Task: estimate the HSE06 result for the O self-interstitial in trigonal Sm₂O₂CN₂ in P3̄m1 (remark: further charges may be stable; 4f levels left out).
Answer: E(0/2−) - E_VBM 2.10 eV and E_CBM - E(0/2−) 2.95 eV

Task: estimate the r2SCAN with HSE06 band edges result for the O self-interstitial in cubic dysprosium(III) oxide.
Answer: ZPL (e⁻ capture at q = 0) 3.50 eV and structural relaxation energy after a defect of charge 0 captures an electron 3.75 eV